Calculated properties

We ran r²SCAN on the (1 0 0) Ru₃V₂Zn surface [P4/mmm, #123] (a half-occupied layer of V₂Zn termination above 3 Ru) and found that its surface energy per unit area is 2.92 J m-2. We ran r²SCAN on the (1 2 1) Fe₄Ga surface [I4/m, #87] (Fe₄Ga termination above Fe₄Ga) and found that its surface energy per unit area is 1.98 J m-2. We ran r²SCAN on the (0 1 0) B₂Fe surface [Pnma, #62] (B termination above Fe) and found that its surface energy per unit area is 3.93 J m-2. We ran r2SCAN+rVV10 on the (0 1 0) SSe₅Sr₆ surface [C2/m, #12] (Sr₂Se₂ termination above Sr₂SeS) and found that its surface energy per unit area is 0.92 J m-2. We ran r2SCAN+rVV10 on the (1 1 0) Ba₄Ga₄Se₁₂Sn surface [P-42₁c, #114] (Se termination above Ga, Se and Se) and found that its surface energy per unit area is 0.51 J m-2. We ran r2SCAN+rVV10 on the (1 0 1) Ga₂SiTe surface [I-42d, #122] (a half-occupied layer of Ga termination above Te) and found that its surface energy per unit area is 0.85 J m-2. When the (1 0 0) PtSi surface [P4/nmm, #129] (a half-occupied layer of PtSi termination above PtSi) is calculated with r²SCAN, the surface energy per unit area is 1.16 J m-2. We ran r²SCAN on the (0 1 0) CoNi₇Si₈ surface [P-1, #2] (Ni termination above Si, Si, Ni, Ni, Si and Ni) and found that its surface energy per unit area is 2.01 J m-2.